First-principles data

compound  space group  case  measured  functional  remark  result
Zr$_2$GeSiS$_2$  P-4m2  neutral Ge$_\text{i}$, cell size N$_{atoms}$ = 24  -  GGA-PBEsol  -  maximum displacement of a host atom from its unrelaxed position 0.429 Å
Ge$_3$N$_4$  I-43d  -  Ge3N4 (phase not stated): density = 5.25 g/cm³ (300 K)  GGA-PBE  -  crystallographic density D$_x$ 5.593 g/cm3; ⟨d$_{NN}$⟩ 1.865 Å; lattice constant a 6.878 Å; average distance between Ge and its 4 nearest neighbours 1.865 Å
SnRh$_2$Ir(100) surface  I4/mmm  4.0 Å slab  -  GGA-PBE  doubtful: it includes the strain energy of another functional's geometry  surface energy per unit area 1.6 J/m^2
NbTiZrN$_3$  Imm2  -  -  GGA-PBEsol  -  electronic density of states near the Fermi level (within about 0.2 eV) 0.389 states/eV per atom
Al$_{16}$Ir$_7$Ti$_6$  Fm-3m  Sn$_\text{Al}$ (9-fold site), substitution level 1/16  -  LDA  doubtful: it includes the strain energy of another functional's geometry  energy of substitution 1.1 eV
CoNiGeSi  P4mm  (110) surface, 8.9 Å film  -  optB88-vdW  doubtful: it includes the strain energy of another functional's geometry  surface energy per unit area 1.1 J/m^2
MnMo(010) surface  Cmmm  12.7 Å slab  -  WC  doubtful  electronic density of states near the Fermi level (within about 0.2 eV) 1.084 states/eV per atom; spin polarisation near the Fermi level 28.17 %; largest local magnetic moment (spin contribution) 2.343 Bohr magnetons
β-BaZn2As2  I4/mmm  (101) surface, 7.8 Å film  -  AM05  -  ionization potential 4.3 eV
η-Zn$_2$Mg(10-10) surface  P6$_3$/mmc  8.9 Å slab  -  LDA  doubtful  electronic density of states near the Fermi level (within about 0.2 eV) 0.301 states/eV per atom
ilmenite TiNiO$_3$(0001) surface  R-3  13.8 Å slab  -  GGA-PBE  -  ionization potential 6.9 eV
PdPtSi  F-43m  Ag$_\text{Pd}$, substitution level 1/8  -  r²SCAN  doubtful  energy of substitution 1.6 eV
GeSb2Se4  R3m  -  -  HSE  doubtful  calculated lowest direct bandgap 0.495 eV